Computed values

r2SCAN on r2SCAN+rVV10 geometries gives a surface Al atom (bonded to 5 O; 2.5 Å below the adsorbate-free surface's top heavy atom) beside intact adsorbed RuCp2 on clean surface of Al2O3 in the amorphous phase (areal coverage of 0.90 per square nanometer) (remark: one small patch, and a learned potential made the glass; a bond of the surface opens) a ground-state Bader charge of Al of 2.50 e and a Bader charge on Al in the core-hole state, including the charge of the hole of 2.95 e.

r²SCAN predicts that Ga on Al's site next to Ga on Al's site in wurtzite AlN [P63mc] (charge 0) has an atoms-in-molecules (AIM) charge of one aluminum atom 3.8 Å from the defect's center of 2.41 e, an atoms-in-molecules (AIM) charge of one aluminum atom 3.9 Å from the defect's center of 2.41 e, an atoms-in-molecules (AIM) charge of one nitrogen atom 4.4 Å from the defect's center of -2.41 e and an average Bader charge of 4 Al atoms 4.4 Å from the defect center of 2.41 e.